Computed values

a learned potential, in random cells that it relaxed and DFT didn't gives LiRh<sub>4</sub>Ru<sub>7</sub> (No. 187) (pair: Rh Ru) an ordering energy ΔE<sub>ord</sub> from a machine-learned interatomic potential, in cells optimised with that potential and not with DFT of 49 meV per atom. a learned potential, in random cells that it relaxed and DFT didn't gives H<sub>6</sub>MgZr<sub>2</sub> (No. 164) (pair: Mg Zr) an ordering energy ΔE<sub>ord</sub> from a machine-learned interatomic potential, in cells optimised with that potential and not with DFT of 52 meV per atom. a learned potential, in random cells that it relaxed and DFT didn't gives Ta4ReC4 (I4/m) (pair: Re Ta) an ordering energy ΔE<sub>ord</sub> from a machine-learned interatomic potential, in cells optimised with that potential and not with DFT of 97 meV per atom. a learned potential, in random cells that it relaxed and DFT didn't predicts that Mn<sub>2</sub>NaO<sub>12</sub>Pb<sub>2</sub>V<sub>3</sub> (No. 142) (pair: Na Pb) has an ordering energy ΔE<sub>ord</sub> from a machine-learned interatomic potential, in cells optimised with that potential and not with DFT of -1 meV per atom.